Calculated properties

Within PET-OMat-S (machine-learned potential), W2Au3Zn in P4/mmm is found to have a formation energy of 0.2 eV per atom.

Fe1 Ir2 Rh1 in I$\bar{4}$m2 (at a pressure of 2 GPa) was studied in HISS, where its computed band gap equals 0.0 eV.

Within OFR2, Cu4 In1 Lu1 in F$\bar{4}$3m (+3.6% isotropic strain within the (001) plane) is found to have a density of states within about 0.2 eV of the Fermi level of 0.118 states/eV per atom, an energy relative to the unstrained cell of 21.58 meV/atom and a mean in-plane stress, positive in tension of 6.261 GPa.

Within r2SCAN+D3(BJ)-ATM, Br2 Cl4 Hf1 K2 in I4/m (remark: doubtful) is found to have an electron effective mass of 1.96 electron masses.

Within optB88-vdW, Ba1 Ga1 Pd2 in R$\bar{3}$m is found to have a formation energy of -0.7 eV per atom.

Within r2SCAN+SOC, Nb9Fe2Ru in C2/m (+2% biaxial strain in the (001) plane) is found to have a computed band gap of 0.0 eV.

MgRuIrAl in F-43m was studied in DFT-PBEsol, where its lowest optical phonon at the zone centre (negative if imaginary) equals 143.3 cm⁻¹, its electron-phonon coupling constant λ equals 0.419 and its electrons' mean free path at 300 K equals 6.828 nm.

Ag1 Cu1 In4 Sn4 in Amm2 was studied in DFT-HSE06, where its computed band gap equals 0.0 eV.